1. β-hafnium nitride bromide: DFT-HSE06 calculated minimum direct band gap 3.48 eV
2. K4BeAs2 [R-3m, No. 166]: DFT-HSE06 calculated minimum direct band gap 1.63 eV
3. lithium zinc phosphide [P4/nmm, No. 129]: DFT-HSE06 calculated minimum direct band gap 2.06 eV
4. chalcopyrite BeSnAs2 [I-42d, No. 122]: DFT-HSE06 calculated minimum direct band gap 1.54 eV, calculated band gap with SOC 1.21 eV, density ρ 5.21 g/cm^3, signed distance to the hull of all other phases (positive above) -64 meV atom⁻¹
5. K4ZnAs2 [R-3m, No. 166]: DFT-HSE06 calculated minimum direct band gap 1.49 eV
6. NaSbSe2 [C2/c, No. 15]: DFT-HSE06 calculated minimum direct band gap 0.90 eV; vs experiment: NaSbSe2 (Fm-3m): band gap = 1.3 eV (298 K, approximate)
7. trirutile lithium hexafluorotitanate: DFT-HSE06 calculated minimum direct band gap 6.79 eV
8. RbLuO2 [R-3m, No. 166]: DFT-HSE06 calculated minimum direct band gap 5.12 eV, density ρ 7.41 g/cm^3; vs experiment: density = 7.6 g/cm³